DFT results

Crystal & Space group & System & Method & net spin magnetic moment per cell [μ_B] & Largest local magnetic moment (spin contribution) [μ_B] \\
\hline
CaGaAlS$_{4}$ & #15 & point defect Zn$_\text{Ga}$, on 1 of 6 sublattice sites & DFT (r2SCAN) & 1 & 0.152 \\